Simulation summary

| crystal | symmetry | case | theory | result |
|---|---|---|---|---|
| PbSnSe2Te | - | sheet | rev-vdW-DF2 | E_form -0.22 eV atom⁻¹ |
| tetragonal HfZr2NbO8 | I-4, tetragonal | -1% uniaxial deformation along [001] | MACE-MPA-0 (machine-learned potential) | volume 11.4 Å^3/atom |